Simulation summary

| Compound | Functional | Electron barrier from the first layer into the second [eV] | Hole barrier from the first layer into the second [eV] | Computed first layer's gap [eV] | Computed second layer's gap [eV] |
|---|---|---|---|---|---|
| GaAs0.0625Sb0.9375/AlAs on In0.8125Ga0.1875As0.3125P0.6875(110) | HSE06+SOC | 0.0792 | 1.36 | 0.384 | 1.83 |